Compound & Case & Functional & Remark & Basal-plane static dielectric constant at fixed strain & εzz (static, z ∥ c) at constant strain \\
\hline
wurtzite ZnO with Be on 8.33% of the cation sites & stress-free, one quasi-random Zn44Be4O48 cell & r2SCAN+rVV10 & not checked against measurements & 8.62 & 9.44 \\
wurtzite ZnO with 25% Cd on the cation sublattice & σ = 0, single SQS configuration, Zn36Cd12O48 & DFT-r2SCAN & not checked against measurements & 9.73 & 10.67 \\
wurtzite AlN with Sc on 8.33% of the cation sites & (0001) film at -2% biaxial strain, one quasi-random Al44Sc4N48 cell & DFT-r2SCAN & not checked against measurements & 7.94 & 9.49 \\
wurtzite AlN doped with Si (18.8% of cation sites), charge-compensated by cation vacancies (6.25% of cation sites) & σ = 0, single SQS configuration, Al36Si9N48 & r2SCAN+rVV10 & - & 7.95 & 9.74 \\
wurtzite GaN with 16.7% Gd on the cation sublattice & (0001) growth plane, 0% biaxial strain, disorder represented by a single quasi-random Ga40Gd8N48 supercell & DFT-PBEsol & not checked against measurements & 11.42 & 13.36 \\
wurtzite-structure GaN & at its own relaxed lattice constants & r2SCAN+rVV10 & - & 9.54 & 10.54 \\
wurtzite ZnO with 16.7% Mg on the cation sublattice & (0001) growth plane, -2% biaxial strain, disorder represented by a single quasi-random Zn40Mg8O48 supercell & DFT (LDA) & not checked against measurements & 8.11 & 8.73 \\
wurtzite Al0.67Sc0.33N with Ge on 12.5% of the cation sites and compensating vacancies on 4.17% of the cation sites & stress-free, one quasi-random Al24Sc16Ge6N48 cell & DFT-PBEsol & - & 10.53 & 14.11 \\
wurtzite AlN with 50% Lu on the cation sublattice & σ = 0, single SQS configuration, Al24Lu24N48 & r2SCAN+rVV10 & - & 10.13 & 13.92 \\
wurtzite AlN with 41.7% Sc on the cation sublattice & (0001) growth plane, +1% biaxial strain, disorder represented by a single quasi-random Al28Sc20N48 supercell & DFT (LDA) & not checked against measurements & 10.32 & 18.20 \\
wurtzite Ga0.75Sc0.25N with 25% Al on the cation sublattice & σ = 0, single SQS configuration, Ga24Sc12Al12N48 & DFT-r2SCAN & not checked against measurements & 9.98 & 12.41 \\
wurtzite Al0.67Sc0.33N doped with Hf (12.5% of cation sites), charge-compensated by cation vacancies (4.17% of cation sites) & σ = 0, single SQS configuration, Al24Sc16Hf6N48 & DFT-r2SCAN & - & 10.20 & 18.99 \\